DFT results

We ran DFT (PBEsol) on Pd4 cluster on Al(111) (unreacted with the surface) (remark: the same calculation in r2SCAN+rVV10 missed its lab check; a larger cell may hold a lower, longer shape; rests on an intact structure that is metastable against reacting with the surface) and found that its heaped or upright minus flat-lying energy difference is 1.81 eV. When a 4-atom Co cluster on β-Si3N4(10-10) with 4.5 NH2 and 4.5 NH per nm² (unreacted with the surface) is calculated with r2SCAN+rVV10 (remark: this method missed its lab check; may include a change of the surface itself; an atom lies within the surface; the flat form isn't level), the heaped or upright minus flat-lying energy difference is -0.16 eV. When a supported Zn_5 cluster on 1L HfS2 (1T polytype) (unreacted with the surface) is calculated with DFT (PBEsol) (remark: the same calculation in r2SCAN+rVV10 missed its lab check), the heaped or upright minus flat-lying energy difference is 0.26 eV.